| crystal | symmetry | method | volume per atom [Å^3/atom] |
|---|---|---|---|
| hexagonal AgCu6In | P-6m2, hexagonal | r²SCAN | 13.4 |